Calculated properties

Within harmonic transition-state theory on r2SCAN+rVV10//rev-vdW-DF2, the reaction (CH3)2NNH2* → CH3N(CH2)NH2* + H* on Rh(111) precovered with 1.9 (MeCp) per nm² (1.57 nm² cell) (remark: the same calculation in rev-vdW-DF2 missed its lab check on clean surfaces' barriers; any barrier to entering the layer is left out; the slab's lower magnetic state isn't used; may be too fast, as any rise to the separated fragments isn't counted) is found to have a log10 of the reactive uptake coefficient at 300 °C, excluding site blocking by the layer of 0.0.

the reaction SiH3N(CH3)2* → SiH2N(CH3)2* + H* on Si-terminated NbSi2(10-12) precovered with 5.2 I per nm² (1.53 nm² cell) was studied in harmonic transition-state theory on rev-vdW-DF2 (remark: this method missed its lab check on clean surfaces' barriers; the surface itself rearranges; the layer rearranges into a higher form than its reference, and a lower one may exist; any barrier to entering the layer is left out; no saddle, as the path falls straight to the products; may be too fast, as any rise to the separated fragments isn't counted), where its log10 of the reactive uptake coefficient at 300 °C, excluding site blocking by the layer equals -1.0.

Within harmonic transition-state theory on RPBE//rev-vdW-DF2, the elementary step SiCl4* → SiCl3* + Cl* on RuSi(110) (CsCl structure, Ru/Si termination) precovered with 6.2 Cl nm⁻² (surface cell area 0.97 nm²) (remark: the search may have missed a lower arrangement of the layer; may be too fast, as any rise to the separated fragments isn't counted; DFT didn't follow the whole path) is found to have a log10 of the reactive uptake coefficient at 300 °C, excluding site blocking by the layer of -31.6.

the reaction Mo(PhMe)2* → Mo(PhMe)* + PhMe* on Mo(110) precovered with 9.1 H per nm² (surface cell area 1.75 nm²) was studied in harmonic transition-state theory on rev-vdW-DF2 (remark: this method missed its lab check on clean surfaces' barriers; the path may rise further; any barrier to entering the layer is left out; only an estimate, as no saddle converged; may be too fast, as any rise to the separated fragments isn't counted), where its log10 of the reactive uptake coefficient at 300 °C, excluding site blocking by the layer equals 0.0.